Simulation summary

| compound | system | method | remark | reactive adsorption energy from the gas (negative if exothermic) [eV] |
|---|---|---|---|---|
| CF2 adsorbed on hydroxylated α-Al2O3(1-102), with 4.1 terminal OH and 4.1 bridging OH per nm² | coverage 0.82 per nm², reacted: split into CF (on Al and O) and F (on Al), 1 C-F bond opened | ωB97M-V//r²SCAN+rVV10 | not checked against measurements; other products may be lower | -3.76 |
| F2 adsorbed on the clean β-Si3N4(0001) surface | coverage 0.67 per nm², reacted: split into 2 × F (on Si), 1 F-F bond opened | RPBE-D3//r²SCAN+rVV10 | not checked against measurements; the surface is metastable, as it has a lower form | -8.10 |
| zinc-blende ZnS(110) with one H2S per top-layer Zn, one in three split into SH and H, with adsorbed HBr | coverage 0.82 per nm², reacted: split into Br (on Zn) and H (on S), 1 Br-H bond opened | rev-vdW-DF2//r²SCAN+rVV10 | not checked against measurements; other products may be lower | -0.64 |
| SiH2I2 on the 2×1 Si(100) surface, each dimer half NH2- and half H-terminated, with the NH2 ends all on one side of the row | coverage 0.85 per nm², reacted: split into SiH2I (on N) and I (unbound), 1 I-Si bond opened | r²SCAN+rVV10 | not checked against measurements; other products may be lower | -0.69 |
| hexafluorobutadiene adsorbed on GaN(0001), with NH2 on three in four of the top Ga atoms and NH3 on the rest | coverage 0.95 per nm², reacted: split into C4H2NF5 (with NH2 from the surface, unbound) and F (on Ga), 1 C-F bond opened | ωB97M-V//r²SCAN+rVV10 | not checked against measurements; the slab has an unscreened polarization field; other products may be lower | -2.34 |
| SiHCl3 adsorbed on bare rutile-phase TiO2(110) | coverage 0.87 per nm², reacted: split into SiHCl2 (on O and Ti) and Cl (on Ti), 1 Si-Cl bond opened | ωB97M-V//r²SCAN+rVV10 | not checked against measurements; depends on the slab's thickness; other products may be lower | -2.17 |
| WF6 adsorbed on the hydroxylated monoclinic ZrO2 (001) surface (7.5 bridging OH/nm²) | coverage 0.93 per nm², reacted: split into WOF5 (with O from the surface, on Zr) and F (on Zr), 1 W-F bond opened | r²SCAN+rVV10 | not checked against measurements; other products may be lower | -1.95 |
| CF2 on the 2×1 Ge(100) surface, each dimer half SH- and half H-terminated, with the SH ends all on one side of the row | coverage 0.78 per nm², reacted: CHF2 (with H from the surface, on Ge) | RPBE-D3//r²SCAN+rVV10 | not checked against measurements; other products may be lower | -2.47 |
| Ti(NMe2)4 adsorbed on bare rutile SnO2(110) | coverage 0.78 per nm², reacted: split into TiC6H18N3 (on O and Sn) and C2H6N (on O), 1 Ti-N and 1 C-H bonds opened and 1 N-H bond formed | r²SCAN+rVV10 | not checked against measurements; electrons probably enter the slab's conduction band, so it's sensitive to the cell and method; depends on the slab's thickness; other products may be lower | -3.58 |